Simulation summary

| Compound | Symmetry | System | Functional | Remark | Result |
|---|---|---|---|---|---|
| α-BeO | - | carbon-for-beryllium substitution | DFT-HSE06 | - | minimum C–O interatomic distance in charge state -3 1.36 Å; off-centre displacement of the C atom at charge -3 1.79 Å; minimum C–O interatomic distance in charge state -4 1.43 Å; off-centre displacement of the C atom at charge -4 1.74 Å |
| HfZrO4 | Cmmm | carbon-for-oxygen substitution, on the 4g site with 1 Hf + 2 Zr neighbours at a mean 2.10 Å | DFT-r2SCAN | - | minimum C–O interatomic distance in charge state +3 1.39 Å; off-centre displacement of the C atom at charge +3 1.46 Å |
| Pb2ZrTiO6 | R3m | carbon interstitial defect | DFT-HSE06 | - | minimum C–O interatomic distance in charge state +4 1.27 Å; minimum C–O interatomic distance in charge state -2 1.42 Å |
| monoclinic ZrO2 | P21/c | C on O's site, on the 4e site with 3 Zr + 1 O neighbours at a mean 2.21 Å | DD-RSH-CAM | this charge state isn't settled | minimum C–O interatomic distance in charge state +6 1.25 Å; off-centre displacement of the C atom at charge +6 2.12 Å; minimum C–O interatomic distance in charge state +3 1.35 Å; off-centre displacement of the C atom at charge +3 0.99 Å; minimum C–O interatomic distance in charge state +1 1.40 Å; off-centre displacement of the C atom at charge +1 1.02 Å |
| HfSiO4 | I41/amd | C on Si's site | DD-RSH-CAM | this charge state isn't settled | minimum C–O interatomic distance in charge state -2 1.39 Å; off-centre displacement of the C atom at charge -2 1.24 Å |
| monoclinic HfO2 | P21/c | carbon-for-oxygen substitution, on the 4e site with 3 Hf + 1 O neighbours at a mean 2.19 Å | DFT-r2SCAN | this charge state isn't settled | minimum C–O interatomic distance in charge state +4 1.31 Å; off-centre displacement of the C atom at charge +4 1.15 Å; minimum C–O interatomic distance in charge state +3 1.39 Å; off-centre displacement of the C atom at charge +3 1.02 Å; minimum C–Hf interatomic distance in charge state -2 2.00 Å; off-centre displacement of the C atom at charge -2 0.22 Å |
| tetragonal BaTiO3 | - | carbon-for-titanium substitution | DFT-r2SCAN | the perfect host is probably unstable at 0 K; this charge state isn't settled | minimum C–O interatomic distance in charge state +3 1.30 Å; off-centre displacement of the C atom at charge +3 0.95 Å; minimum C–O interatomic distance in charge state 0 1.29 Å; off-centre displacement of the C atom at charge 0 0.93 Å |
| trigonal YOF | - | carbon interstitial defect | DFT-r2SCAN | - | minimum C–O interatomic distance in charge state +4 1.28 Å; minimum C–O interatomic distance in charge state +2 1.34 Å; minimum C–O interatomic distance in charge state +1 1.43 Å; minimum C–O interatomic distance in charge state 0 1.52 Å |
| YAG (Y3Al5O12) | Ia-3d | carbon-for-yttrium substitution | DFT-r2SCAN | - | minimum C–O interatomic distance in charge state -2 1.34 Å; off-centre displacement of the C atom at charge -2 1.24 Å; minimum C–O interatomic distance in charge state -3 1.51 Å; off-centre displacement of the C atom at charge -3 1.19 Å |
| B-Ta2O5 | - | carbon-for-oxygen substitution, on the 8f site with 2 Ta neighbours at a mean 1.92 Å | DD-RSH-CAM | this charge state isn't settled | minimum C–O interatomic distance in charge state +6 1.25 Å; off-centre displacement of the C atom at charge +6 1.60 Å; minimum C–O interatomic distance in charge state +4 1.26 Å; off-centre displacement of the C atom at charge +4 1.63 Å; minimum C–O interatomic distance in charge state +2 1.26 Å; off-centre displacement of the C atom at charge +2 0.88 Å |
| α-quartz GeO2 | - | carbon-for-oxygen substitution | DFT-r2SCAN | this charge state isn't settled | minimum C–O interatomic distance in charge state -1 1.30 Å; off-centre displacement of the C atom at charge -1 0.27 Å; minimum C–Ge interatomic distance in charge state -2 1.85 Å; off-centre displacement of the C atom at charge -2 0.60 Å |